orthorhombic Al1 Cl1 S1 in Pca2₁; r2SCAN+rVV10; layer thickness between outermost nuclei 5.58 Å; layer spacing in the crystal 7.49 Å; shortest contact between layers 3.70 Å